Calculations on ordered AlP0.5Sb0.5 [P3m1] with DFT-LDA yield an effective mass of electrons of 0.17 m0.

Calculations on MgAl2HfO6 [P4/mmm] (pressurized to 6 GPa) with GGA-PBE yield a mean atomic volume of 9 Å³ per atom.